Calculated properties

According to r2SCAN+rVV10, tricarbonyl(trimethylenemethane)ruthenium adsorbed on a full inhibitor layer of phenylphosphonic acid (bound by PhPO3H2 → PC6H6O3* + ½ H2; 1.9 per nm²), less one molecule per cell, on Ru (0001), bare (1.57 nm² supercell) has a d_min(C_molecule–Ru_surface) of 1.96 Å, a precursor Ru height above the top non-hydrogen atom of the undisturbed layer of -1.9 Å and an adsorbate net charge from Bader analysis of -1.29 e. At the transition-state theory on HSE06-D3(BJ)//r2SCAN+rVV10 level, the reaction O-H* + Hf(MeCp)2Me(OMe) → O-Hf(MeCp)2(OMe)* + CH4 (Hf(MeCp)2Me(OMe) = methoxo(methyl)bis(methylcyclopentadienyl)hafnium) at a full inhibitor layer of ethanol (bound by EtOH + OH* → C2H5O* + H2O; 5.9 per nm²), less one molecule per cell, on amorphous HfO₂ film surface with an areal OH density of 6.7/nm² (A = 1.19 nm², P = 10 Pa) (remark: not checked against measurements; a spectator ligand has slipped on or left its metal; one patch of a glass that a learned potential made; with estimated vibrations) shows a log10 of net reaction events per site per second at 150 °C, disregarding competing reactions of -22.5, a log10 of net reaction events per site per second at 250 °C, disregarding competing reactions of -19.1 and a log10 of net reaction events per site per second at 350 °C, disregarding competing reactions of -16.8. At the transition-state theory on r2SCAN+rVV10 level, the reaction N-H* + Ru(EtCp)2 → N-Ru(EtCp)* + EtCpH (Ru(EtCp)2 = bis(ethylcyclopentadienyl)ruthenium) on amorphous Si3N4 with 4.3 F and 4.3 NH per nm² (1.16 nm² cell, gas at 10 Pa) (remark: this method missed its lab check on sticking probabilities; crowded by its periodic images; its edge-sharing tetrahedra may be unusually reactive; one patch of a glass that a learned potential made; the slab has a lower form) shows an Arrhenius activation energy for reaction from the adsorbed state (250 °C) of 2.42 eV, a log10 A (s⁻¹), reaction from the adsorbed state, 250 °C of 12.9, a lg(k/s⁻¹) for the reaction starting from the adsorbed state, 250 °C of -10.4 and a base-10 logarithm of the per-site forward rate in s⁻¹ at 250 °C, assuming no reverse reaction of -16.3. According to rev-vdW-DF2//r2SCAN+rVV10, the reaction MoO2(acac)2 → C10H13MoO6* + H* (by C-H scission; MoO2(acac)2 = bis(acetylacetonato)dioxomolybdenum) at a full inhibitor layer of butanethiol (bound by BuSH → C4H9S* + ½ H2; 6.1 per nm²) on bare W(110) (1.48 nm² cell) (remark: not checked against measurements; from a constrained structure, not a true saddle) has a transition-state energy relative to the separated reactants of 6.00 eV, an activation energy from the adsorbed state of 6.60 eV and an ETS(inhibited) − ETS(uninhibited), each at its best site of 11.42 eV. At the transition-state theory on r2SCAN+rVV10 level, the reaction O-H* + MoCl5 → O-MoCl4* + HCl at a full inhibitor layer of (dimethylamino)trimethylsilane (bound by SiMe3(NMe2) + H* → SiC3H9* + C2H7N; 2.3 per nm²), less one molecule per cell, on rutile SnO₂(110), hydroxylated (terminal OH: 4.7 nm⁻², bridging OH: 4.7 nm⁻²) (A = 1.29 nm², P = 10 Pa) (remark: not checked against measurements; sensitive to the slab's thickness; with estimated vibrations) shows an Arrhenius activation energy for reaction from the adsorbed state (400 °C) of 0.85 eV, a log10 A (s⁻¹), reaction from the adsorbed state, 400 °C of 13.2, a lg(k/s⁻¹) for the reaction starting from the adsorbed state, 400 °C of 6.8, a log10 kr (reverse reaction, kr in s⁻¹) at 400 °C of 5.4 and a log10 of the reaction probability at 400 °C of -0.4. At the HSE06-D3(BJ)//r2SCAN+rVV10 level, the reaction CCTBA → Co2(CO)5(C6H10)* + CO (CCTBA = dicobalt hexacarbonyl tert-butylacetylene) at a full inhibitor layer of (dimethylamino)trimethylsilane (bound by SiMe3(NMe2) + H* → SiC3H9* + C2H7N; 2.8 per nm²), less one molecule per cell, on amorphous SiO₂ film surface with an areal OH density of 4.1/nm² (1.45 nm² supercell) (remark: not checked against measurements; its electronic state is in doubt; one patch of a glass that a learned potential made; the slab has a lower form) shows a ΔE, separated reactants → adsorbed products of 0.47 eV and a reaction energy between isolated reactants and isolated products of 0.62 eV. According to HSE06-D3(BJ)//r2SCAN+rVV10, the reaction O-[C6H11]* + MoO2Cl2 → O-MoOCl2(O[C6H11])* at a full inhibitor layer of 3-hexyne (bound by hexyne + H* → C6H11*; 2.7 per nm²) on amorphous WO3 with 4.1 OH per nm² (a model of tungsten's native oxide) (1.46 nm² cell) (remark: not checked against measurements; a surface atom is drawn up, over an unknown barrier; from a constrained structure, not a true saddle; its electronic state is in doubt; one patch of a glass that a learned potential made) has a transition-state energy relative to the separated reactants of 1.66 eV and an activation energy from the adsorbed state of 2.31 eV. According to transition-state theory on rev-vdW-DF2//r2SCAN+rVV10, the reaction [C4H9S]* + MoO2Cl2 → Cl* + [C4H9S]MoO2Cl at a full inhibitor layer of butanethiol (bound by BuSH + OH* → C4H9S* + H2O; 5.8 per nm²), less one molecule per cell, on hydroxylated hexagonal La2O3(0001), with 10.0 OH per nm² (1.20 nm² cell, gas at 10 Pa) (remark: not checked against measurements; from a constrained structure, not a true saddle; other bonds change too; the products lie above the transition state; the slab has a lower form; the surface has many forms, and lower ones may exist; with estimated vibrations) has an Arrhenius activation energy for reaction from the adsorbed state (400 °C) of 0.22 eV, a lg(k/s⁻¹) for the reaction starting from the adsorbed state, 400 °C of 9.6 and a log10 of the reaction probability at 400 °C of -4.2. According to RPBE//r2SCAN+rVV10, the reaction Ru(tmm)(CO)3 → Ru(tmm)(CO)2* + CO* (Ru(tmm)(CO)3 = tricarbonyl(trimethylenemethane)ruthenium) on O-precovered Mo(110) (θ = 0.5 ML, threefold hollows, 2×1 structure) (1.12 nm² supercell) (remark: r2SCAN+rVV10 missed its lab check on barriers; a lower, reacted state exists) has an activation energy from the adsorbed state of 0.22 eV. According to transition-state theory on optB88-vdW//r2SCAN+rVV10, the reaction O-H* + MoCl5 → O-MoCl4* + HCl at a full inhibitor layer of FC6H4NH2 (bound by FC6H4NH2 + OH* → C6H5NF* + H2O; 3.6 per nm²), less one molecule per cell, on amorphous Al₂O₃ film surface with an areal OH density of 7.2/nm² (A = 1.11 nm², P = 10 Pa) (remark: not checked against measurements; one patch of a glass that a learned potential made; other bonds change too; the slab has a lower form; with estimated vibrations) has a log10 kr (reverse reaction, kr in s⁻¹) at 400 °C of 11.9. At the transition-state theory on optB88-vdW//r2SCAN+rVV10 level, bis(ethylcyclopentadienyl)ruthenium adsorbed on a full inhibitor layer of (dimethylamino)dimethyl(octyl)silane (bound by SiMe2(nOct)(NMe2) → SiC12H28N* + ½ H2; 1.3 per nm²), less one molecule per cell, on Cu (111), bare (1.48 nm² supercell) (remark: not checked against measurements; with estimated vibrations) shows an Ea(molecular desorption, 250 °C) in the Arrhenius rate law of 1.46 eV, a log10(k_des/s⁻¹) for molecular desorption at 150 °C of 0.8, a log10(k_des/s⁻¹) for molecular desorption at 250 °C of 4.2 and a log10(k_des/s⁻¹) for molecular desorption at 350 °C of 6.4. At the transition-state theory on optB88-vdW//r2SCAN+rVV10 level, the reaction RuCp2 → C10H9Ru* + H* (by C-H scission; RuCp2 = bis(cyclopentadienyl)ruthenium) on disordered RuO₂ adlayer on Ru(0001) with surface OH coverage of 3.8 per nm² (model of native RuOx on Ru) (A = 1.57 nm², P = 10 Pa) (remark: r2SCAN+rVV10 missed its lab check on sticking probabilities; a higher saddle may lie on the way; a lower path may exist; its electronic state is in doubt; one patch of a glass that a learned potential made; with estimated vibrations) shows a lg(k/s⁻¹) for the reaction starting from the adsorbed state, 250 °C of -6.1. According to transition-state theory on rev-vdW-DF2//r2SCAN+rVV10, the reaction Si2Cl6 → Si(SiCl3)Cl2* + Cl* at a full inhibitor layer of aniline (bound by aniline → C6H6N* + ½ H2; 4.5 per nm²), less one molecule per cell, on clean (100)-oriented TiN surface (A = 1.78 nm², P = 10 Pa) (remark: not checked against measurements; from a constrained structure, not a true saddle; the product can fall back, so it assumes a further step that takes 1 s; the top may be a constrained point on the way into the layer; with estimated vibrations) has a log10 of net reaction events per site per second at 250 °C, disregarding competing reactions of -4.7, a log10 of net reaction events per site per second at 400 °C, disregarding competing reactions of -5.7 and a log10 of net reaction events per site per second at 550 °C, disregarding competing reactions of -7.2. According to optB88-vdW//r2SCAN+rVV10, the reaction Mo(PhEt)* + H2 → MoH(PhEt·H)* on AlN(0001), with NH2 on three in four of the top Al atoms and NH3 on the rest, carrying the product of Mo(PhEt)2 → Mo(PhEt)* + PhEt (1.00 nm² supercell) (remark: not checked against measurements; a higher saddle may lie on the way; a lower path may exist; its electronic state is in doubt; the polar slab has an unscreened field; the precursor's own reaction is doubtful; the reference surface relaxed to a lower form) has a transition-state energy relative to the separated reactants of 0.68 eV. At the r2SCAN+rVV10 level, the reaction Ru(PhEt)(Et-chd) → C16H21Ru* + H* (by C-H scission, with further changes of bonds; Ru(PhEt)(Et-chd) = (1-ethyl-1,4-cyclohexadiene)(ethylbenzene)ruthenium) on bare (001) face of TiSi₂ in the C54 structure (Strukturbericht notation) (1.57 nm² supercell) (remark: not checked against measurements; other bonds change too; the slab has a lower form) shows a ΔE, separated reactants → adsorbed products of -2.96 eV. At the transition-state theory on r2SCAN+rVV10 level, the reaction O-H* + Hf(NMe2)4 → O-Hf(NMe2)3* + HNMe2 (Hf(NMe2)4 = tetrakis(dimethylamido)hafnium) at a full inhibitor layer of bis(dimethylamino)dimethylsilane (bound by SiMe2(NMe2)2 + H* → SiC4H12N* + C2H7N; 2.8 per nm²) on wurtzite CoO(0001) with 5.7 bridging OH per nm² (a model of cobalt's native oxide) (1.40 nm² cell, gas at 10 Pa) (remark: not checked against measurements; from a constrained structure, not a true saddle; with estimated vibrations) shows a lg(k/s⁻¹) for the reaction starting from the adsorbed state, 250 °C of -42.9. At the transition-state theory on r2SCAN+rVV10 level, the reaction HfCp(OMe)3 → C8H13HfO3* + H* (by C-H scission, on the surface's metal atoms; HfCp(OMe)3 = (cyclopentadienyl)trimethoxohafnium) on clean c-TaN(100), distorted (A = 1.54 nm², P = 10 Pa) (remark: this method missed its lab check on sticking probabilities; a structure isn't fully relaxed; its electronic state is in doubt; the ideal slab's distortion is peculiar to this cell; with estimated vibrations) shows a log10 kr (reverse reaction, kr in s⁻¹) at 250 °C of -1.1. At the transition-state theory on rev-vdW-DF2//r2SCAN+rVV10 (no better than guessing on published processes) level, the initial uptake of bis(cyclopentadienyl)nickel with no inhibitor on bare TiN(100) surface relative to an amorphous Si₃N₄ surface with NH₂ and NH densities of 4.3 and 4.3 nm⁻² (precursor pressure of 10 Pa) (remark: this method missed its lab check on sticking probabilities; first steps on ideal surfaces, not a film's selectivity; one patch of a glass that a learned potential made; the slab has a lower form; this approach missed its lab check on selectivity; uptake on Si3N4 may be too low; uptake on TiN(100) may be too high) shows a decimal log of the ratio of uptake rates on TiN(100) and on Si₃N₄ at 150 °C of 12.4, a decimal log of the ratio of uptake rates on TiN(100) and on Si₃N₄ at 250 °C of 11.2 and a decimal log of the ratio of uptake rates on TiN(100) and on Si₃N₄ at 350 °C of 10.4. According to transition-state theory on optB88-vdW//r2SCAN+rVV10, the reaction O-H* + Ru(EtCp)(dmpd) → O-Ru(EtCp)* + Hdmpd (Ru(EtCp)(dmpd) = (2,4-dimethylpentadienyl)(ethylcyclopentadienyl)ruthenium) on amorphous TiO₂ film surface with an areal OH density of 4.1/nm² (A = 1.46 nm², P = 10 Pa) (remark: r2SCAN+rVV10 missed its lab check on sticking probabilities; a lower path may exist; an upper limit; one patch of a glass that a learned potential made) has a log10 of net reaction events per site per second at 150 °C, disregarding competing reactions of 0.1, a log10 of net reaction events per site per second at 250 °C, disregarding competing reactions of 3.5, a log10 of net reaction events per site per second at 350 °C, disregarding competing reactions of 3.8 and a log10 of net reaction events per site per second at 450 °C, disregarding competing reactions of 3.3. At the r2SCAN+rVV10 level, the reaction Si-H* + Hf(OiPr)4 → Si-Hf(OiPr)3* + iPrOH (Hf(OiPr)4 = tetraisopropoxohafnium) on Si(100)-(2×1) with H-Si-Si-H surface dimers (one H per dimer atom) (2.36 nm² supercell) shows a Hf-Si distance of the bond formed in the reaction, in the product geometry of 2.71 Å.